rVV10 predicts that a Li_Nb center in 1T-NbS2 in P-3m1 (1 in 9) has a density of states within about 0.4 eV of the Fermi level of 0.425 states/eV per atom.